[r2SCAN] Nb diffusion along the symmetric tilt grain boundary of hcp Ru with boundary plane (11-21) and tilt axis [1-100] (remark: this method missed its lab check): migration barrier of the pair of substitutional Nb and a vacancy on Ru sites (along [1-100]) = 1.61 eV, migration barrier of the pair of substitutional Nb and a vacancy on Ru sites (along [11-2-6]) = 1.61 eV
[r2SCAN] wurtzite AlN (P63mc), O on N's site next to S on N's site, in its lowest form at each charge (remark: the pair may not be bound; not checked against measurements): lowest principal value of the elastic dipole (positive if it expands the crystal) (charge +2, Fermi level at the valence band top) = 10.2 eV, middle principal value of the elastic dipole (positive if it expands the crystal) (charge +2, Fermi level at the valence band top) = 10.3 eV, highest principal value of the elastic dipole (positive if it expands the crystal) (charge +2, Fermi level at the valence band top) = 24.6 eV
[r2SCAN] diffusion of the pair of substitutional Mo and a vacancy on Ni sites in bulk CsCl-type NiAl (remark: not checked against measurements): migration barrier = 2.76 eV
[HSE06 (partly with r2SCAN force constants) + T-matrix and Boltzmann transport] wurtzite ZnO (P63mc), Br on O's site, charge +1, no free-carrier scattering, 1e20 defects/cm³, averaged over directions (remark: the same calculation in r2SCAN missed its lab check on dopants that give free carriers; the defect's scattering is probably a little low): reduction of the lattice thermal conductivity at 300 K = 38 %, added thermal resistivity at 300 K = 11 m K/kW
[RPBE//rev-vdW-DF2] CH3OH adsorbed on Rh(100) (remark: the same calculation in rev-vdW-DF2 missed its lab check): adsorption energy (negative if bound) = -0.08 eV, formation energy (against CH4(g), H2O(g) and H2(g)) = 1.21 eV
[LAK on r2SCAN geometries] amorphous In-Ga-O with In:Ga = 1:2, In atom (bonded to 6 O at 2.12 to 2.35 Å), quenched structure 4, no defects (remark: such values missed their lab check, which had only other elements; a learned potential made the glass): quadrupole coupling C_Q of ¹¹⁵In = -197 MHz
[rev-vdW-DF2] reaction TaH2Cp2* → TaHCp2* + H* on N-terminated ε-TaN(10-11) (remark: this method puts whole depositions too far uphill; an adsorbate's ring lies on the surface, and has nearly left its metal): reaction energy (each species adsorbed separately) = -0.66 eV
[r2SCAN with semicore states] amorphous Ga-Zn-O with Ga:Zn = 5:1, O atom (bonded to 3 Ga at 1.83 to 1.99 Å), quenched structure 4, no defects (remark: such values missed their lab check; a learned potential made the glass): quadrupole coupling C_Q of ¹⁷O = 5.54 MHz
[DD-r2SCAN] rutile GeO2 (P42/mnm), Ag on Ge's site, net spin 2 μB at charge -1 and 1 μB at charge -2: transition level above valence band (-1/-2) = 3.60 eV, transition level below conduction band (-1/-2) = 1.40 eV
[r2SCAN+rVV10] a free-standing (011) film of 8 cation layers cut from polar orthorhombic (Pca21) Hf0.5Zr0.5O2, polar axis c, Hf and Zr in alternate planes, with 1 H2O taken up on each face per 37 Å² cell (remark: this method missed its lab check; includes the effect of the field from its faces' net charge; the bare film is only metastable; it may have no barrier to the lower form; only metastable): energy change from the bare film (per H2O taken up, negative if favorable) = -2.055 eV
[HSE06] a Si vacancy near the interface of HfO2/SiO2 on Si(110), 4.4 Å into the Si from interface 1, the upper (110) face of Si against SiO2, at a site bonded to 4 Si (remark: one site in one model; one charge is only metastable; a nearby site is lower; a lower state of another sort isn't counted; this method missed its lab check): vertical level above valence band of Si (charge +2 to +1) = 0.10 eV, relaxation energy after the vertical transition (charge +2 to +1) = 0.26 eV, vertical level above valence band of Si (charge +1 to +2) = -0.41 eV, relaxation energy after the vertical transition (charge +1 to +2) = 0.26 eV, mass-weighted displacement ΔQ between the charge states (+2/+1) = 2.6 amu^½ Å
[ωB97M-V/SMD//B3LYP-D4] scission by aqueous HF₂⁻ of the Sn–N bond in a SnF₃-NHSn(OH)₃ cluster modeling the oxidized surface of tin nitride, 3 additional explicit waters, etchant concentration 1 mol/L, via initial coordination of the entering group to the metal (remark: this method missed its lab check; includes the metal's uptake of water; the metal may hold too few waters; forms with a further bridge, which can be much lower, were left out): Gibbs energy of the reactant complex relative to the separated reactants (25 °C) = -160.1 kJ/mol, Gibbs energy of the first transition state relative to the separated reactants (Sn-F forms and H transfer, 25 °C) = -128.5 kJ/mol, Gibbs energy of the first intermediate relative to the separated reactants (with the bond whole and a new group other than water on the metal, 25 °C) = -206.4 kJ/mol, Gibbs energy of the second transition state relative to the separated reactants (Sn-F forms, Sn-O breaks and H transfer, 25 °C) = -144.6 kJ/mol, Gibbs energy of the second intermediate relative to the separated reactants (with the bond whole and a new group other than water on the metal, 25 °C) = -232.2 kJ/mol, Gibbs energy of the third transition state relative to the separated reactants (Sn-O forms, Sn-N breaks and H transfer, 25 °C) = -123.1 kJ/mol